Within LAK, ScZr3P2 (I4mm) is found to have a calculated band gap of 0.00 eV.
Within MN15-L, CsSbS2 (R3m) is found to have a hole mass (harmonic mean over directions) of 1.563 m_e.
Pt2CoNi2Al3 (R3m) was studied in PBEsol, where its net magnetic moment equals 0.17 μB/atom.
Within LDA, Mn3Co (Pmmn) (remark: doubtful: it includes the strain energy of another functional's geometry) is found to have a formation energy of -0.11 eV/atom.